DFT results

- OsSbTa, thin film exposing the (110) face, with a thickness of about 13 Å, orientation given in the ordered crystal's own axes: HISS+SOC computed band gap 0.31 eV
- AlInS4Sr (space group P4/nbm, No. 125): HISS computed band gap 3.86 eV
- Ca2GaAl2 (space group C2/m): GGA-PBEsol computed band gap 0.00 eV
- NbRhZr2 (110) surface (space group P4/mmm, No. 123), film thickness 4.7 Å: HSE computed band gap 0.00 eV
- MnTe2 (space group P-3m1), sheet, 2 layers: rVV10 computed band gap 0.00 eV
- Al2Mg2Se5 (space group P-3m1, No. 164): GW (G0W0@PBEsol) computed band gap 2.52 eV
- ordered Mn2CoSi0.5Ge0.5 (space group P-4m2, No. 115): vdW-DF2 computed band gap 0.00 eV
- YPtAg (space group Cmcm): HSE computed band gap 0.00 eV
- HLi2PSr (space group Cmcm, No. 63): DD-RSH-CAM computed band gap 2.38 eV
- BaPt2Ga2, (100) film, about 9 Å thick, with Al for the outermost Ga: HSE computed band gap 0.00 eV
- Se7TaTeZr3 (space group Cm, No. 8), 2D form, 2 layers thick: DFT-LDA computed band gap 0.00 eV
- Ta4Mn (space group I4/m), (110) surface, 10.2 Å film: HSE computed band gap 0.00 eV
- Cu2NiPd (11-20) surface (space group R-3m, No. 166), film thickness 5.2 Å: HSE computed band gap 0.00 eV
- In2La3Mg3Pd (10-10) surface (space group P-62m, No. 189), film thickness 19.8 Å: GGA-PBEsol computed band gap 0.00 eV
- Co2MoSi3Ti3 (space group Amm2, No. 38): r²SCAN+rVV10 computed band gap 0.00 eV
- FePt2 (space group I41/amd, No. 141): HSE computed band gap 0.00 eV
- Br6HgRbSc (space group P312, No. 149): r²SCAN+D3(BJ) computed band gap 2.43 eV
- Ca2Ag3In2 (space group C2/m), (100) surface, 5.1 Å film: DFT-LDA computed band gap 0.00 eV
- BrSbTe (space group P3m1, No. 156), 2D form, 2 layers thick: DFT-LDA computed band gap 0.60 eV
- AgAuTa3 (space group I4mm, No. 107): vdW-DF3-opt1 computed band gap 0.00 eV
- Co5IrV6 (space group Immm, No. 71): HSE computed band gap 0.00 eV
- AsFrK2 (110) surface (space group Fm-3m, No. 225), film thickness 5.9 Å: HISS computed band gap 0.40 eV
- Cd2MgZn3S6 (space group Pm): B3PW91 computed band gap 3.16 eV
- Ga4InN6Sc (space group Pmm2, No. 25): HSE computed band gap 2.46 eV